{"compound": "bare Ir(111) facet", "system": "reaction AlHMe2 → AlMe2* + H* (dissociative adsorption), 1.02 nm² surface cell", "method": "rev-vdW-DF2//r2SCAN+rVV10", "remark": "not checked against measurements", "reaction energy at the most stable site found, from separated reactants to product [eV]": -3.10}
{"compound": "IrAl", "space_group": "Pm3̄m, cubic", "system": "freestanding 0.85-nm-thick (110)-oriented thin film, thickness of 4 atomic planes", "method": "PBEsol + non-self-consistent spin-orbit coupling on rescaled r2SCAN geometries", "Fermi-level DOS per atom [states/(eV atom)]": 0.402}
{"compound": "low-density amorphous InGaZnO₄ (4.75 g/cm³)", "system": "Ga atom (bonded to 4 O; 3.95 Å from the defect) at interstitial H (charge -1; as a hydroxyl; nearest metals Ga at 2.4 Å, Zn at 2.5 Å, In at 2.5 Å, Zn at 3.0 Å and In at 3.0 Å)", "method": "r²SCAN", "remark": "such values missed their lab check; a learned potential made the glass; it may ionize in a larger cell; metals trap two of the electrons, and in HSE06 such forms are almost never as stable as charge +1", "C_Q (e²qQ/h) of ⁷¹Ga [MHz]": 28.3, "asymmetry parameter η of the electric field gradient tensor": 0.20}
{"compound": "β-gallium sesquioxide", "system": "Crᵢ center", "method": "r2SCAN with HSE06 band edges", "remark": "a lower state may be missing; an unsure finite-size correction", "ZPL energy for electron capture by the +4 charge state [eV]": 2.98, "relaxation energy E_rel (electron capture, initial charge +4) [eV]": 0.93, "average phonon energy for electron capture in charge state +4 [meV]": 79, "classical barrier for nonradiative electron capture in the +4 charge state [eV]": 1.13, "emission linewidth at room temperature for electron capture by the +4 charge state [eV]": 0.67}
{"compound": "CF3 adsorbed on α-quartz SiO2(0001) with 9.7 geminal silanols per nm²", "system": "coverage 0.70 per nm², intact", "method": "r2SCAN+rVV10", "slab deformation energy [eV]": 0.00, "adsorbate contribution to the deformation energy [eV]": 0.00, "interaction energy between the deformed adsorbate and the deformed surface [eV]": -0.24, "nonlocal vdW term of the adsorption energy [eV]": -0.14, "ZPE change on adsorption [eV]": 0.02, "largest harmonic wavenumber of the adsorbed species [cm⁻¹]": 1239}
{"compound": "reaction Ru(chd)* → Ru* + chd* on Ru(0001) precovered with 1.9 C6H6 per nm²", "system": "1.59 nm² cell, chd: 1,3-cyclohexadiene", "method": "RPBE//rev-vdW-DF2", "remark": "this method puts whole depositions too far uphill", "ΔE_rxn (species adsorbed separately) [eV]": 1.44}
{"compound": "w-GaN:B with B at 4.17% of cation sites", "system": "(0001) film, -1% epitaxial strain, one Ga₄₆B₂N₄₈ SQS supercell", "method": "GGA-PBEsol", "remark": "not checked against measurements", "stiffened longitudinal acoustic velocity along c [km s⁻¹]": 8.21}
{"compound": "*CH₂C(C)O → *CHC(C)O + *H over Mo(321)", "method": "rev-vdW-DF2", "TS C···H distance (bond cleavage) [Å]": 1.53, "magnitude of the imaginary vibrational wavenumber at the saddle point, slab kept rigid [cm⁻¹]": 1071, "q_ads(TS), net Bader charge [e]": -2.08, "ZPE difference between transition state and initial state [eV]": -0.15}
{"compound": "Zn (single atom) / free-standing pristine 1L 1H-MoSe₂", "system": "adsorbed state, relaxed", "method": "r2SCAN+rVV10", "Bader charge of Zn [e]": 0.07, "μ_Zn (Hirshfeld) [μB]": 0.00, "N↑ − N↓ [μB]": 0, "minimum Zn–Se separation [Å]": 3.33}
{"compound": "bare TiN(100)", "system": "surface Ti atom (bonded to 5 N, and to Cl of the adsorbate; level with the adsorbate-free surface's top heavy atom) beside the adsorbed product of the step SiMe3Cl → SiMe3* + Cl*, coverage 0.86 per nm²", "method": "RPBE ΔSCF on r2SCAN+rVV10 geometries", "remark": "its lab check passed, but had no case like this; its calibration, in a metal, may not carry over; the product may have lower forms", "Fermi-referenced Ti 2p3/2 XPS binding energy calibrated to a single measured peak [eV]": 455.11}
{"compound": "the first transition state in the aqueous cleavage of the Si-Si bond of Si(SiH3)2(OH)-SiH3 (a cluster model of silicon) by HF with HCl", "system": "3 further explicit waters, etchant at 1 mol/L, its parts already together, associative path; at this point: Si-F forms and 2 H transfers", "method": "ωB97M-V/SMD//B3LYP-D4", "Wiberg index of the scissile Si–Si bond to the leaving group": 0.84, "charge of the central Si in Knizia's intrinsic atomic orbital scheme [e]": 0.69, "IAO charge q(Si) of the leaving atom [e]": 0.19, "Wiberg bond index (WBI) for the incipient Si–F bond": 0.28}
{"compound": "single Ti atom on freestanding GaSe monolayer with one Se vacancy in the top Se layer", "method": "HSE06+rVV10 on r2SCAN+rVV10 geometries", "remark": "the same calculation in r2SCAN+rVV10 missed its lab check; may not be converged", "relative energy of the permeation transition state (reference: isolated atom) [eV]": -2.30, "ΔE_TS for passing through the sheet (ref. adatom on pristine sheet) [eV]": -1.29}
{"compound": "an O vacancy near the interface of amorphous Al2O3 on amorphous InGa3Zn2O8", "system": "5.2 Å into the amorphous Al2O3 from interface 1, at a site bonded to 4 Al", "method": "r²SCAN", "remark": "one site in one model; shallow levels aren't counted; a lower structure may be missing", "lowest-formation-energy charge state across the whole amorphous InGa₃Zn₂O₈ band gap [e]": 2}
{"compound": "loss of H⁻ from TeHI on gas-phase electron attachment to leave neutral TeI", "method": "PBE0-D3(BJ)//ωB97X-D3(BJ)", "remark": "not checked against measurements", "thermodynamic threshold (T = 0 K) [eV]": 1.85}
{"compound": "wurtzite gallium mononitride", "space_group": "P6₃mc, hexagonal", "system": "Hg_Ga center, under the most favourable growth conditions for the dopant, Δμ_Hg = 0 eV and Δμ_Ga = -0.27 eV relative to the elemental phases", "method": "r2SCAN with HSE06 band edges", "remark": "not converged with the cell's size; not checked against measurements", "defect formation energy of the 0 charge state for E_F at the valence band edge [eV]": 5.35, "defect formation energy of the -1 charge state for E_F at the valence band edge [eV]": 6.29, "midgap formation energy [eV]": 4.68}
{"compound": "CF adsorbate on a fluorinated α-Al₂O₃(0001) slab, 15.3 bridging F atoms/nm²", "system": "molecularly adsorbed at 0.73 per nm²", "method": "r2SCAN+rVV10", "remark": "at best metastable, as a reacted form is lower in r2SCAN+rVV10", "closest nonbonded contact between adsorbate C and surface F [Å]": 2.88, "largest-magnitude change in C-F bond length on adsorption (signed) [Å]": 0.000}